First-principles data

Fr2VOF5 (I4mm, #107) by r2SCAN → lattice constant a 6.409 Å, lattice constant c 9.421 Å
Ca2Ni3CuGa4 (P-4m2) by r2SCAN → lattice constant a 4.189 Å, lattice constant c 9.518 Å
Hf3W3C4Si2 (P3m1, #156), Nb atom occupying a Hf lattice site (site 2 of 3), 16.7% Nb by r2SCAN → lattice constant a 3.202 Å, lattice constant c 17.53 Å, mean distance from the doped site to its 3 nearest neighbours 2.221 Å, change in volume per atom -0.872 %
Y4RuNi3 (P4/mmm, #123) by r2SCAN → lattice constant a 3.380 Å, lattice constant c 13.46 Å, density 6.830 g/cm³, mean distance to the nearest neighbour 2.914 Å, shortest distance between two atoms 2.910 Å
Sr2PtI (P21/m, #11) by r2SCAN → lattice constant a 6.354 Å, lattice constant b 4.533 Å, lattice constant c 9.306 Å, density 6.264 g/cm³, mean distance to the nearest neighbour 3.151 Å, β of the conventional cell 100.4 °
NaLaSe2 (R-3m, #166) by r2SCAN → lattice constant a 4.371 Å, lattice constant c 20.74 Å [expt.: a = 4.348, c = 20.79 Å (NaFeO2 type)]
Rb2MoO2S2 (C2/c), W substituting for Mo, 1 in 4 by HSE06 → lattice constant a 11.93 Å, lattice constant b 7.356 Å, lattice constant c 10.35 Å, mean distance from the doped site to its 2 nearest neighbours 1.751 Å, change in volume per atom 0.151 %
Au2Ag7 (P-62m) by r2SCAN → lattice constant a 8.003 Å, lattice constant c 2.842 Å, density 12.10 g/cm³, mean distance to the nearest neighbour 2.809 Å, shortest distance between two atoms 2.786 Å
Ti2TaNbC4 (Pmmm, #47) by r2SCAN → lattice constant a 3.118 Å, lattice constant b 4.399 Å, lattice constant c 6.239 Å
ScInGaN3 (P3m1, #156) by r2SCAN → lattice constant a 3.413 Å, lattice constant c 16.38 Å
Ti2Ir2Co2ZnGa (P-4m2) by PBEsol → lattice constant a 4.207 Å, lattice constant c 5.906 Å
Sn2Pt2S5Se3 (P3m1), Ga substituting for Pt (next to 6 S), 1 in 6 by r2SCAN+D3(BJ) → lattice constant a 3.667 Å, mean distance from the doped site to its 6 nearest neighbours 2.497 Å, change in volume per atom -0.535 %
In5AlN3As3 (Cm, #8) by r2SCAN → lattice constant a 14.57 Å, lattice constant b 3.881 Å, lattice constant c 8.784 Å
Zr5NbC5 (C2/m, #12), Na atom occupying a Zr lattice site (site 1 of 3), 1 in 15 by r2SCAN → lattice constant a 10.43 Å, lattice constant b 4.650 Å, lattice constant c 6.654 Å, mean distance from the doped site to its 4 nearest neighbours 2.442 Å, change in volume per atom 0.344 %
Ga6AlBAs8 (Pm, #6) by r2SCAN → lattice constant a 6.828 Å, lattice constant b 3.935 Å, lattice constant c 13.04 Å
Sc8As3Se4 (C2/m, #12), Ga atom occupying an As lattice site (site 2 of 2), 1 in 6 by r2SCAN → lattice constant a 10.83 Å, lattice constant b 10.84 Å, lattice constant c 7.654 Å, mean distance from the doped site to its 6 nearest neighbours 2.692 Å, change in volume per atom 0.307 %